First-principles data

Calculations on Ge2 N8 Si3 Sn1 [#6] (uniaxially strained by -3% along [100], zero transverse strain) with DFT (PBEsol) yield an average nearest-neighbor distance ⟨dNN⟩ of 1.764 Å, a shortest Sn nearest-neighbour distance of 1.949 Å and a maximum first-shell Sn–neighbour separation r_max of 2.026 Å.

Calculations on SnGe [Imm2] (+1% biaxial strain in the (001) plane, other dimensions held) with DFT (PBE) yield an average nearest-neighbor distance ⟨dNN⟩ of 2.614 Å, a shortest Sn nearest-neighbour distance of 2.705 Å and a maximum first-shell Sn–neighbour separation r_max of 2.884 Å.

With DFT (r2SCAN), we obtain for K2PdCl4 (potassium tetrachloropalladate) [#123] ((100) biaxial strain, ε∥ = +3.6%, ε⊥ = 0) an average nearest-neighbor distance ⟨dNN⟩ of 2.604 Å, a shortest K nearest-neighbour distance of 3.288 Å and a maximum first-shell K–neighbour separation r_max of 3.337 Å.

With DFT (PBE), we obtain for the vanadium tantalum oxide VTaO4 [#115] (at the lattice parameters of ScTaO4) an average nearest-neighbor distance ⟨dNN⟩ of 1.998 Å and a ⟨dNN⟩ (V site, 4-fold coordination) of 2.024 Å.

With DFT (PBEsol), we obtain for the titanium telluride Ti2Te3 [#163] (at the lattice parameters of Cr2Te3) an average nearest-neighbor distance ⟨dNN⟩ of 2.740 Å and an average distance from the Ti site to its first coordination shell of 2.777 Å.

With DFT (PBEsol), we obtain for NiS (nickel monosulfide) [#36] (at the lattice parameters of MnS) an average nearest-neighbor distance ⟨dNN⟩ of 2.298 Å and a ⟨dNN⟩ (Ni site, 4-fold coordination) of 2.326 Å.

Calculations on the hafnium zirconium silicide HfZrSi4 [#51] ((010) biaxial strain, ε∥ = +1%, ε⊥ = 0) with DFT (PBE) yield an average nearest-neighbor distance ⟨dNN⟩ of 2.592 Å, a shortest Si nearest-neighbour distance of 2.422 Å and a maximum first-shell Si–neighbour separation r_max of 3.003 Å.

With DFT (PBEsol), we obtain for MnPtNi2 intermetallic [#47] (remark: not the ground state; doubtful) an average nearest-neighbor distance ⟨dNN⟩ of 2.517 Å, a cell parameter along the b axis of 3.506 Å and a c lattice constant of 5.216 Å.